Simulation summary

rVV10+SOC gives Mo₂Pt₂Se₅Te₃ (space group P3m1, No. 156) (remark: doubtful: the average over energy may be far from the value at the Fermi level itself, and can even change the other way) a density of states within about 0.4 eV of the Fermi level of 0.601 states/eV per atom.
PBEsol predicts that PbO2 (space group Pnma) (+0.75% biaxial strain in the (010) plane) (remark: doubtful: the average over energy may be far from the value at the Fermi level itself, and can even change the other way) has a density of states within about 0.4 eV of the Fermi level of 0.589 states/eV per atom.
rev-vdW-DF2 gives TaMo₃S₂Se₄Te₂ (space group P3m1, No. 156) a density of states within about 0.4 eV of the Fermi level of 0.283 states/eV per atom.
PBEsol predicts that PdCo7Ge4 (space group P-3m1) has a density of states within about 0.4 eV of the Fermi level of 1.113 states/eV per atom.